Computed values

With GGA-PBEsol, we obtain for AuCuGa2Se4 (I-42m) a shear modulus (Hill average) of 22.41 GPa, a Young's modulus (Hill average) of 60.61 GPa, an elastic constant C11 of 87.00 GPa, an elastic constant C12 of 57.68 GPa, an elastic constant C13 of 59.34 GPa and an elastic constant C33 of 88.72 GPa. With MACE-MPA-0+D3(BJ) (machine-learned potential), we obtain for CsLiCu2Br4 (I222) a shear modulus (Hill average) of 3.97 GPa, a Young's modulus (Hill average) of 10.70 GPa, a Poisson's ratio (Hill average) of 0.347, a longitudinal speed of sound in a polycrystal of 2.087 km/s, a transverse speed of sound in a polycrystal of 1.011 km/s and an elastic Debye temperature of 107.3 K. Calculations on MgCdPb4S2Se4 (Cm) with PET-MAD-S 1.6 (machine-learned potential) yield a shear modulus (Hill average) of 14.57 GPa, a Young's modulus (Hill average) of 36.44 GPa, a highest zone-centre vibration of the computed cell of 289.1 cm⁻¹, an energy of mixing from MgPb2SSe2 and CdPb2SSe2 in the Cmc21 structure of 0.689 meV/atom, a Poisson's ratio (Hill average) of 0.251 and a longitudinal speed of sound in a polycrystal of 2.563 km/s. With PET-OMAD-S (machine-learned potential), we obtain for platinum disulphide (PtS<sub>2</sub>) (No. 227) a shear modulus (Hill average) of 24.41 GPa, a Young's modulus (Hill average) of 61.92 GPa, an elastic constant C11 of 68.48 GPa, an elastic constant C12 of 32.63 GPa, an elastic constant C44 of 30.02 GPa and a Poisson's ratio (Hill average) of 0.269. With GGA-PBEsol, we obtain for Cs<sub>2</sub>O<sub>6</sub>OsSr (No. 225) a shear modulus (Hill average) of 39.66 GPa, a Young's modulus (Hill average) of 101.5 GPa, an elastic constant C11 of 145.3 GPa, an elastic constant C12 of 42.91 GPa and an elastic constant C44 of 33.41 GPa. Calculations on GaIn<sub>3</sub>P<sub>3</sub>Sb (No. 6) with PET-MAD-S 1.6 (machine-learned potential) yield a shear modulus (Hill average) of 29.16 GPa, a Young's modulus (Hill average) of 75.16 GPa, a Poisson's ratio (Hill average) of 0.289, a Vickers hardness (empirical estimate) of 4.404 GPa, a longitudinal speed of sound in a polycrystal of 4.459 km/s and a transverse speed of sound in a polycrystal of 2.431 km/s. Calculations on Cs<sub>2</sub>SnTe<sub>4</sub>Zn (No. 121) with PET-OMat-S (machine-learned potential) yield a shear modulus (Hill average) of 7.68 GPa, a Young's modulus (Hill average) of 19.38 GPa, an elastic constant C11 of 23.10 GPa, an elastic constant C12 of 8.79 GPa, an elastic constant C13 of 4.13 GPa and an elastic constant C33 of 44.47 GPa. With PET-OMat-S (machine-learned potential), we obtain for Ba2PI (P-3m1) a shear modulus (Hill average) of 11.62 GPa, a Young's modulus (Hill average) of 29.80 GPa, an elastic constant C11 of 40.85 GPa, an elastic constant C12 of 17.64 GPa, an elastic constant C13 of 10.08 GPa and an elastic constant C33 of 48.21 GPa. Calculations on ordered Hg<sub>0.25</sub>Zn<sub>0.75</sub>Te (No. 8) with PET-OMAD-S (machine-learned potential) yield a shear modulus (Hill average) of 18.89 GPa, a Young's modulus (Hill average) of 49.85 GPa, a highest zone-centre vibration of the computed cell of 182.2 cm⁻¹, a Poisson's ratio (Hill average) of 0.319, a longitudinal speed of sound in a polycrystal of 3.343 km/s and a transverse speed of sound in a polycrystal of 1.722 km/s. With PET-OMat-S+D3(BJ) (machine-learned potential), we obtain for CuNa<sub>5</sub>Sb<sub>2</sub> (No. 166) a shear modulus (Hill average) of 10.42 GPa, a Young's modulus (Hill average) of 27.50 GPa, an elastic constant C11 of 51.22 GPa, an elastic constant C12 of 21.86 GPa, an elastic constant C13 of 6.53 GPa and an elastic constant C33 of 57.48 GPa. With PET-OMat-S (machine-learned potential), we obtain for BaSrZnGa (R3m) a shear modulus (Hill average) of 4.06 GPa, a Young's modulus (Hill average) of 11.38 GPa, an elastic constant C11 of 33.07 GPa, an elastic constant C12 of 12.29 GPa, an elastic constant C13 of 15.78 GPa and an elastic constant C33 of 21.69 GPa. Calculations on BaGa<sub>3</sub>Mg (No. 119) with MACE-MPA-0 (machine-learned potential) yield a shear modulus (Hill average) of 25.60 GPa, a Young's modulus (Hill average) of 63.35 GPa, an elastic constant C11 of 71.68 GPa, an elastic constant C12 of 16.98 GPa, an elastic constant C13 of 30.93 GPa and an elastic constant C33 of 60.71 GPa. In the lab, CuI (sphalerite, F-43m) at ambient pressure shows a C11 of 45.1 GPa, a C12 of 30.7 GPa and a C44 of 18.2 GPa. With GGA-PBEsol, we obtain for gamma-copper monoiodide (No. 216) (pressurized to 0.5 GPa) a shear modulus (Hill average) of 16.56 GPa, a Young's modulus (Hill average) of 45.02 GPa, an elastic constant C11 of 66.00 GPa, an elastic constant C12 of 46.90 GPa and an elastic constant C44 of 23.95 GPa. With PET-OMat-S (machine-learned potential), we obtain for CaPb<sub>4</sub>S<sub>3</sub>Se<sub>2</sub> (No. 12) a shear modulus (Hill average) of 26.52 GPa, a Young's modulus (Hill average) of 67.43 GPa, a highest zone-centre vibration of the computed cell of 198.7 cm⁻¹, an energy of mixing from CaPb4S5 and CaPb4Se5 in the I4/m structure of 7.677 meV/atom, a Poisson's ratio (Hill average) of 0.271 and a longitudinal speed of sound in a polycrystal of 3.540 km/s. Calculations on α-anhydrous cadmium sulfate (No. 31) with GGA-PBEsol yield a shear modulus (Hill average) of 26.73 GPa, a Young's modulus (Hill average) of 70.14 GPa, a Poisson's ratio (Hill average) of 0.312, a longitudinal speed of sound in a polycrystal of 4.561 km/s and a transverse speed of sound in a polycrystal of 2.383 km/s. With PET-MAD-S 1.6 (machine-learned potential), we obtain for Hg4S2SeTe (I-42m) a shear modulus (Hill average) of 13.17 GPa, a Young's modulus (Hill average) of 36.21 GPa, an elastic constant C11 of 57.55 GPa, an elastic constant C12 of 43.68 GPa, an elastic constant C13 of 43.47 GPa and an elastic constant C33 of 56.88 GPa.